DFT results

0.25 ML O(fcc)/Ir(111)-(2×2), surface Ir atom (bonded to 9 Ir, and to O of the adsorbate; 1.2 Å below the adsorbate-free surface's top heavy atom) beside intact adsorbed SiMe3(OMe), adsorbed at a surface density of 0.98 × 10¹⁴ per cm² by r²SCAN+rVV10 (remark: a bond of the surface opens) → d_min(Ir–Ir) 2.67 Å, largest bond length d(Ir–Ir) 2.74 Å, Ir–O bond length to the adsorbate 2.46 Å